In4Se3 [R-3m] by r²SCAN+rVV10 => atomic volume 25.8 Å³/atom
V<sub>2</sub>TiC<sub>2</sub> [R-3m] by LDA => atomic volume 10.1 Å³/atom